Q: What does transition-state theory on rev-vdW-DF2//r2SCAN+rVV10 (no better than guessing on published processes) give for the initial uptake of RuO4 after the inhibitor pyrrole (100 Pa; a full layer wherever it stays) on pristine TiN(100) compared to amorphous Si3N4 bearing NH2 (4.3 nm⁻²) and NH (4.3 nm⁻²) (precursor at 10 Pa) (remark: this method missed its lab check on sticking probabilities; first steps on ideal surfaces, not a film's selectivity; one patch of a glass that a learned potential made; the slab has a lower form; this approach missed its lab check on selectivity; uptake on Si3N4 is rough; uptake on TiN(100) may be too high)?
A: The lg of the uptake rate on TiN(100) relative to that on Si3N4, at 150 °C is 9.5 and the lg of the uptake rate on TiN(100) relative to that on Si3N4, at 250 °C is 9.0.